Calculations on Sc<sub>2</sub>TlRbSe<sub>4</sub> (P-6m2) with SevenNet-0 (machine-learned potential) yield an E<sub>f</sub> of -1.44 eV/atom. With DFT-LDA, we obtain for HfTi3Si2Ge2 (Pm) (remark: doubtful: it includes the strain energy of another functional's geometry) an E<sub>f</sub> of -0.78 eV/atom. Calculations on TaTiScO<sub>6</sub> (P-31c) with TPSS yield an E<sub>f</sub> of -3.11 eV/atom. Calculations on Ti<sub>2</sub>PBi (P6<sub>3</sub>/mmc) with vdW-DF2 yield an E<sub>f</sub> of -0.60 eV/atom. Calculations on TlSmTe<sub>2</sub> (R-3m) with DFT (PBEsol) yield an E<sub>f</sub> of -0.94 eV/atom. Calculations on Na<sub>6</sub>Rb<sub>3</sub>SbAs<sub>2</sub>O<sub>12</sub> (I222) with HSE06 hybrid DFT yield an E<sub>f</sub> of -1.73 eV/atom. Calculations on CdMn<sub>2</sub>Ti (P4/mmm) with MACE-MPA-0 (machine-learned potential) yield an E<sub>f</sub> of 0.13 eV/atom. Calculations on Ag<sub>4</sub>HgAs<sub>2</sub> (R-3m) with PET-OMat-S (machine-learned potential) yield an E<sub>f</sub> of 0.17 eV/atom. Calculations on BaSrSc4O8 (F-43m) with SCAN (remark: doubtful: it includes the strain energy of another functional's geometry) yield an E<sub>f</sub> of -3.61 eV/atom. Calculations on CaPb<sub>2</sub>B<sub>6</sub>O<sub>12</sub> (R-3) with r2SCAN meta-GGA yield an E<sub>f</sub> of -2.50 eV/atom. With DFT (PBEsol), we obtain for Hg<sub>3</sub>S<sub>2</sub>Te (P6<sub>3</sub>mc) an E<sub>f</sub> of -0.12 eV/atom. Calculations on CuHfGeSi (P4/nmm) with r2SCAN meta-GGA yield an E<sub>f</sub> of -0.45 eV/atom. With r2SCAN+D3(BJ), we obtain for TiHf<sub>3</sub>S<sub>4</sub>Se<sub>4</sub> (P-3m1) an E<sub>f</sub> of -1.66 eV/atom. Calculations on Cd<sub>6</sub>BeSe<sub>7</sub> (R3) with HSE06 hybrid DFT yield an E<sub>f</sub> of -0.76 eV/atom. Calculations on CoCuBr<sub>2</sub>I<sub>2</sub> (P1) with MACE-MPA-0 (machine-learned potential) yield an E<sub>f</sub> of -0.39 eV/atom. With HSE06 hybrid DFT, we obtain for Au<sub>7</sub>W (I4/mmm) (remark: doubtful: it includes the strain energy of another functional's geometry) an E<sub>f</sub> of 0.34 eV/atom. With DFT (PBEsol), we obtain for Zn<sub>5</sub>Te<sub>2</sub>SSe<sub>2</sub> (P1) (P1 order with 39% unlike pairs) an E<sub>f</sub> of -0.57 eV/atom. With DFT-LDA, we obtain for ordered AlP<sub>0.6</sub>As<sub>0.4</sub> (C2) an E<sub>f</sub> of -0.55 eV/atom. With PET-OMat-S (machine-learned potential), we obtain for Sr2RhAl (R3m) an E<sub>f</sub> of -0.45 eV/atom. Calculations on Cu<sub>7</sub>Ag (P-6m2) with DFT (PBEsol) yield an E<sub>f</sub> of 0.30 eV/atom. With DFT (PBEsol), we obtain for HfZr2PdNi3P4 (Pm) an E<sub>f</sub> of -1.06 eV/atom. With HSE06 hybrid DFT, we obtain for Al<sub>2</sub>Cu<sub>4</sub>Ni (R-3m) an E<sub>f</sub> of -0.15 eV/atom. Calculations on PdPt2CoGe2 (P-6m2) with r2SCAN meta-GGA yield an E<sub>f</sub> of -0.12 eV/atom. Calculations on SrMgSb (I4/mmm) with HSE06 hybrid DFT (remark: doubtful: it includes the strain energy of another functional's geometry) yield an E<sub>f</sub> of -0.83 eV/atom. With DFT (PBEsol), we obtain for Zn<sub>5</sub>CdMgO<sub>7</sub> (R3m) an E<sub>f</sub> of -1.57 eV/atom. With SevenNet-l3i5 (machine-learned potential), we obtain for Pt<sub>2</sub>VMoSe<sub>8</sub> (P2/m) (remark: doubtful: it includes the strain energy of another functional's geometry) an E<sub>f</sub> of -0.40 eV/atom. Calculations on Cu<sub>6</sub>Pt<sub>5</sub>Ni<sub>3</sub>Co<sub>2</sub> (P1) (P1 order with 59% unlike pairs) with HSE06 hybrid DFT (remark: doubtful: it includes the strain energy of another functional's geometry) yield an E<sub>f</sub> of -0.19 eV/atom. With DFT (PBEsol), we obtain for NbV2C2 (R-3m) an E<sub>f</sub> of -0.56 eV/atom. With DFT-LDA, we obtain for Zn4InGaO7 (P63/mmc) (remark: doubtful: it includes the strain energy of another functional's geometry) an E<sub>f</sub> of -1.82 eV/atom. Calculations on Sn<sub>2</sub>Au<sub>2</sub>YCa (P-3m1) with rev-vdW-DF2 yield an E<sub>f</sub> of -0.70 eV/atom. With SG4, we obtain for Sn<sub>2</sub>AlAu<sub>4</sub>Ag (Pmm2) an E<sub>f</sub> of -0.10 eV/atom. With revTPSS, we obtain for AuSrAs (P-6m2) an E<sub>f</sub> of -0.88 eV/atom.